Computed values

Compound; Symmetry; System; Theory; Remark; Substitution energy [eV]
ordered Mg₀.₁₂₅Zn₀.₈₇₅O; C2/m; Cd replacing Zn (Cd_{Zn}) (site 1 of 4), substitution level 1/21; r²SCAN+rVV10; -; 1.12
PtS; P42/m; B substituting for Pt (site 1 of 3), 1 in 16; DFT (r2SCAN); -; 3.02
K₂AgSb; Cmcm; Cd replacing Ag (Cd_{Ag}), substitution level 1/8; SevenNet-l3i5 (machine-learned potential); -; -0.04
BaCu₂In; R-3m; Sn replacing In (Sn_{In}), substitution level 1/8; BEEF-vdW; doubtful: it includes the strain energy of another functional's geometry; -0.40
ordered Cd₀.₂₅Hg₀.₇₅Te; Pmn2₁; Bi replacing Te (Bi_{Te}) (site 2 of 3), substitution level 1/16; hybrid DFT (HSE06); doubtful: the cell isn't fully relaxed; 1.82
sudovikovite (platinum diselenide); -; Na replacing Pt (Na_{Pt}), substitution level 1/18; SevenNet-0 (machine-learned potential); doubtful: it includes the strain energy of another functional's geometry; 0.43
Mg₂Ta₂Ir₃; R-3m; Ag replacing Ir (Ag_{Ir}) (11-fold site), substitution level 1/12; DFT (r2SCAN); -; 2.71
Ga7P6As; Cm; Te substituting for P (site 4 of 6), 1 in 12; DFT-PBEsol; doubtful: it relaxed to a cell whose proportions differ from the given one's by over 8%; 1.39
CdHg2S3; C2; Zn substituting for Hg, 1 in 8; vdW-DF-C09; doubtful: it includes the strain energy of another functional's geometry; -0.62
NaBH₃; P-1; K replacing Na (K_{Na}), substitution level 1/12; PBEsol+D3; doubtful: it includes the strain energy of another functional's geometry; -0.19
2H-copper aluminum oxide; -; In replacing Al (In_{Al}), substitution level 1/18; r²SCAN+rVV10; -; 5.04
scheelite lanthanum niobate; -; Zn replacing Nb (Zn_{Nb}), substitution level 1/10; DFT-PBEsol; -; 11.05